Simulation summary

AlGa₃P₄ (P-43m), Ce substituting for Al (Ce_Al), an ordered alloy | DD-RSH-CAM (remark: not checked against measurements) | only stable charge state 0.00 e
Al₈SbAs₇ (F-43m), In substituting for Al (In_Al), an ordered alloy, on the 16e site with 4 As neighbours at a mean 2.48 Å | DFT-HSE06 | only stable charge state 0.00 e